Computed values

Crystal, Symmetry, Case, Functional, Remark, Result
trigonal AlIn3TeSe3, P3m1, -, PET-MAD-S 1.6+D3(BJ) (machine-learned potential), -, volume 29.4 Å³/atom
NbIr3, Pm-3m, "(111) surface, 4.5 Å film", PBE, -, mean distance to the nearest neighbour 2.613 Å; distance between the film's outermost nuclei 2.109 Å; shortest distance between two atoms 2.613 Å
monoclinic Pd2GeSi, P2_1/m, "(010) slab, 6.9 Å thick film", PBEsol, -, density of states within about 0.2 eV of the Fermi level 0.356 states/eV per atom
trigonal ScAlP2 (scandium aluminum phosphide), P3m1, "(11-20) slab, 6.0 Å thick film", PET-OMat-S (machine-learned potential), -, surface energy 0.75 J/m2
trigonal BeZnO2 (beryllium zinc oxide), P3m1, "neutral point defect Va_O (next to 3 Be and 1 Zn), supercell size: 36 atoms", PBE, -, mean outward shift of the defect site's first shell of neighbours 0.107 Å; largest shift of a host atom 0.403 Å
alpha-bismuth ferrite, -, "point defect Ti_Fe, 1 out of 6", PBEsol, -, lattice constant a 5.564 Å; lattice constant c 13.66 Å; mean distance from the doped site to its 6 nearest neighbours 1.983 Å; change in volume per atom 0.863 %
orthorhombic In2AlAs3 (indium aluminum arsenide), Imm2, -, LDA, doubtful: it includes the strain energy of another functional's geometry, formation energy -0.30 eV/atom
tetragonal potassium iron(II) fluoride, I4/mcm, "neutral point defect O_i, 30-atom supercell, referenced to the pure elements", LDA, doubtful: it includes the strain energy of another functional's geometry, formation energy -2.20 eV